Within SevenNet-l3i5 (machine-learned potential), the (100) surface of Pd4Cu3Sn2 (C2/m) (8.0 Å film) is found to have a surface energy per unit area of 1.18 J/m2. A two-dimensional crystal of Mg2Al2Se3Te2 (P-3m1) (2 layers) was studied in rVV10, where its conduction-band effective mass equals 0.28 m₀. A neutral Sn antisite on the Ti site (Sn_Ti) (site 2 of 2) in ZrTi2SnS8 (P2/m) (24-atom cell, from the pure elements) was studied in r2SCAN+D3(BJ), where its defect formation enthalpy ΔHf equals 3.33 eV. The (001) surface of Pt2NiCu3 (I41/amd) (16.5 Å film) was studied in r²SCAN, where its mean distance to the closest neighbouring atom equals 2.559 Å, its z_max − z_min of the slab's atomic positions equals 14.58 Å and its shortest nearest-neighbor distance equals 2.533 Å.